First-principles data

Pd5ZnP (#123)
functional: r2SCAN+D3(BJ)-ATM
V/N: 14.6 Å3/atom

CaMg2PdPt (#63)
functional: r2SCAN
lowest ω_opt(Γ) (< 0 if imaginary): 55.99 cm^-1

Hg4SiGe3 (R3m)
functional: HSE06
formation energy: 0.31 eV/atom

TlSnCl3 (#148)
functional: LDA
V/N: 28.9 Å3/atom

Pt2Pd3 (I4/mmm)
functional: LDA
remark: doubtful: it includes the strain energy of another functional's geometry
formation energy: 0.00 eV/atom

CaAg2GeS4 (I222), +0.75% uniaxial strain along [100]
functional: PBEsol
lowest ω_opt(Γ) (< 0 if imaginary): 48.83 cm^-1

Rh2CdHg3 (Cmmm)
functional: MS0
calculated E_gap: 0.00 eV

Rb2AgAlI6 (#225)
functional: r2SCAN
formation energy: -1.14 eV/atom

ScGa2AlN4 (#111), (100) biaxial strain, ε = -2.4%
functional: HSE06+BSE
index of refraction at 589 nm (excitons included): 2.536

V6MoW3 (#38)
functional: r2SCAN
Mo–neighbour distance averaged over the 8 closest atoms: 2.641 Å

Ir2SbAsSe2 (P21), -2.25% uniaxial strain along [001]
functional: LDA
calculated minimum direct energy gap: 1.345 eV

Sn4CdTe5 (#87)
functional: PBEsol
lowest ω_opt(Γ) (< 0 if imaginary): 17.15 cm^-1